{"formula": "copper chromium selenide CuCr5Se8", "sg": "I-4m2", "case": "Co dopant on a Cr site (Co_Cr) (4-fold site), 1 out of 10", "xc": "PET-OMat-S (machine-learned potential)", "substitution energy [eV]": 0.37}
{"formula": "Zr3GeN", "sg": "Cmcm", "xc": "AM05", "electronic density of states near the Fermi level (within about 0.4 eV) [states/eV per atom]": 0.477}
{"formula": "NbW2SSe5", "sg": "Cm", "xc": "SCAN+rVV10", "theoretical energy gap [eV]": 0.00}
{"formula": "Sc3Pd2In3", "sg": "P-62m", "case": "neutral In-on-Sc antisite, 24-atom cell", "xc": "OFR2", "electronic density of states near the Fermi level (within about 0.4 eV) [states/eV per atom]": 0.558}
{"formula": "mercury zinc sulfide HgZn5S6", "sg": "P3m1", "case": "Bi dopant on a S site (Bi_S) (site 5 of 6), 1 out of 24", "xc": "r2SCAN0", "remark": "doubtful", "total magnetic moment per cell [μ_B]": 0.000, "highest spin moment of any atom [μ_B]": 0.000}
{"formula": "intermetallic VRu2Zn", "sg": "P4/mmm", "xc": "HSE06", "bulk modulus K [GPa]": 238}
{"formula": "copper silver oxide CuAg3O4", "sg": "Fmmm", "xc": "SevenNet-0 (machine-learned potential)", "aggregate shear-wave velocity V_S [km/s]": 1.387, "θ_D^el [K]": 194.0}
{"formula": "intermetallic Hg2Mo2Ni3Ir", "sg": "I4mm", "xc": "PBEsol", "bulk modulus K [GPa]": 198}
{"formula": "barium strontium tantalum oxide BaSrTa2O7", "sg": "Immm", "case": "F dopant on an O site (F_O) (site 4 of 5), 1 out of 28", "xc": "r²SCAN", "remark": "doubtful: the moment doesn't fit the electron count, so bands are partly filled on this k-mesh", "total magnetic moment per cell [μ_B]": 0.556, "highest spin moment of any atom [μ_B]": 0.073}
{"formula": "FeSbO4", "sg": "Cmmm", "xc": "PBEsol", "remark": "doubtful: it relaxed to a cell whose proportions differ from the given one's by over 8%", "theoretical energy gap [eV]": 0.00}
{"formula": "Pb7S2Se2Te3", "sg": "C2/m", "case": "neutral antisite Se on the S sublattice (Se_S), 42-atom simulation cell", "xc": "PBEsol", "theoretical largest gap near E_F [eV]": 0.330, "theoretical E_gap (HOMO-LUMO) [eV]": 0.330}
{"formula": "intermetallic Nb11W5", "sg": "Pm-3m", "xc": "optB88-vdW", "electronic density of states near the Fermi level (within about 0.4 eV) [states/eV per atom]": 1.015}
{"formula": "sodium tantalum bismuth oxide Na2TaBiO6", "sg": "R3", "case": "Ti dopant on a Bi site (Ti_Bi), 1 out of 4", "xc": "HSE06", "theoretical largest gap near E_F [eV]": 2.110, "theoretical E_gap (HOMO-LUMO) [eV]": 0.000}
{"formula": "VMoO5", "sg": "P4/n", "xc": "HSE06", "remark": "doubtful", "magnetization M [μB/atom]": 0.14}
{"formula": "α-Sr2VO4", "case": "(100)-oriented surface, film thickness 9.4 Å", "xc": "HSE12s", "magnetization M [μB/atom]": 0.14}
{"formula": "Zr3FeN", "sg": "Cmcm", "case": "(110) surface, 6.2 Å film", "xc": "r²SCAN", "γ_surf [J m⁻²]": 2.05}
{"formula": "zirconium titanium boride ZrTiB4", "sg": "P6/mmm", "case": "(11-20)-oriented surface, film thickness 7.7 Å", "xc": "PBEsol", "γ_surf [J m⁻²]": 4.03}
{"formula": "SrCa3Pd4Cu2Ge6", "sg": "Cm", "xc": "PET-OMat-S (machine-learned potential)", "aggregate shear-wave velocity V_S [km/s]": 2.059, "θ_D^el [K]": 252.2}
{"formula": "cobalt silicide CoSi", "sg": "C2/m", "xc": "r2SCAN+rVV10", "remark": "doubtful: it includes the strain energy of another functional's geometry", "formation energy [eV/atom]": -0.39, "experiment": "CoSi (P213): formation enthalpy = -100 kJ/mol (298 K)"}
{"formula": "ScZrS", "sg": "P4/nmm", "xc": "LDA", "electronic density of states near the Fermi level (within about 0.4 eV) [states/eV per atom]": 0.850}
{"formula": "intermetallic Mg3PdZn", "sg": "C2/m", "xc": "HSE06", "electronic density of states near the Fermi level (within about 0.2 eV) [states/eV per atom]": 0.248}
{"formula": "strontium iron nickel oxide Sr2FeNiO6", "sg": "Fm-3m", "case": "neutral O vacancy (V_O), 40 atoms per supercell, pure elements as reference", "xc": "r2SCAN+rVV10", "remark": "doubtful: it includes the strain energy of another functional's geometry", "formation energy [eV]": 0.50}
{"formula": "K2CdGeSe4", "sg": "I-42m", "xc": "r2SCAN+D3(BJ)-ATM", "mean atomic volume [A^3/atom]": 27.1}
{"formula": "SbPS4", "sg": "C2221", "case": "(110)-oriented surface, film thickness 10.9 Å", "xc": "SCAN", "remark": "doubtful: the cells may differ in a second way, such as a distortion that only some of them made, so their differences needn't come from the stated change", "valence band maximum below the vacuum level [eV]": 6.40}
{"formula": "zinc indium manganese oxide ZnIn2MnO6", "sg": "R3", "case": "Pb dopant on an In site (Pb_In) (site 1 of 2), 1 out of 8", "xc": "r²SCAN", "total magnetic moment per cell [μ_B]": 11, "highest spin moment of any atom [μ_B]": 2.661}
{"formula": "cubic copper(I) tetracyanoborate", "sg": "P-43m, #215", "case": "zinc-for-boron substitution, 1 in 4", "xc": "r²SCAN", "theoretical largest gap near E_F [eV]": 3.247, "theoretical E_gap (HOMO-LUMO) [eV]": 0.000}
{"formula": "potassium sodium lithium telluride K2NaLiTe2", "sg": "P-4m2", "case": "neutral antisite Li on the Na sublattice (Li_Na), 48-atom simulation cell", "xc": "PBEsol", "theoretical largest gap near E_F [eV]": 2.197, "theoretical E_gap (HOMO-LUMO) [eV]": 2.197}
{"formula": "Ag2Cu3", "sg": "P4/mmm", "case": "(101) surface, 8.3 Å film", "xc": "r²SCAN", "average nearest-neighbour interatomic distance [Å]": 2.530, "film thickness (nucleus to nucleus) [Å]": 7.574, "minimum nearest-neighbour distance [Å]": 2.372}
{"formula": "rubidium aluminum fluoride Rb3AlF6", "sg": "I4/m", "case": "neutral Cu in an interstitial position (Cu_i), 30-atom simulation cell", "xc": "LDA", "remark": "doubtful: the moment doesn't fit the electron count, so bands are partly filled on this k-mesh", "total magnetic moment per cell [μ_B]": 0.778, "highest spin moment of any atom [μ_B]": 0.519}
{"formula": "intermetallic Au5In3", "sg": "Cmcm", "case": "Pb dopant on an In site (Pb_In) (7-fold site), 1 out of 12", "xc": "vdW-DF-C09", "remark": "doubtful: it includes the strain energy of another functional's geometry", "substitution energy [eV]": 0.46}
{"formula": "intermetallic TiCoAl5", "sg": "P4/mmm", "xc": "HLE17", "electronic density of states near the Fermi level (within about 0.4 eV) [states/eV per atom]": 0.418}
{"formula": "scandium iodide ScI3", "sg": "R-3", "case": "atomically thin sheet, 1-layer slab", "xc": "rVV10", "valence band maximum below the vacuum level [eV]": 6.24}